Calculated properties

Q: What does PBEsol give for tetragonal ScIn5N6 (scandium indium nitride) (P-4m2)?
A: The modulus of rigidity (Hill average) is 49.54 GPa, the aggregate Young's modulus Y (VRH) is 132.7 GPa, the elastic tensor component C11 is 227.7 GPa, the elastic tensor component C12 is 69.51 GPa, the elastic tensor component C13 is 119.4 GPa and the elastic tensor component C33 is 169.5 GPa.

Q: What does PET-MAD-S 1.6 (machine-learned potential) give for rhombohedral Ca2AuN (calcium gold nitride) (R3m)?
A: The modulus of rigidity (Hill average) is 31.64 GPa, the aggregate Young's modulus Y (VRH) is 81.05 GPa, the elastic tensor component C11 is 102.8 GPa, the elastic tensor component C12 is 38.32 GPa, the elastic tensor component C13 is 40.33 GPa and the elastic tensor component C33 is 112.0 GPa.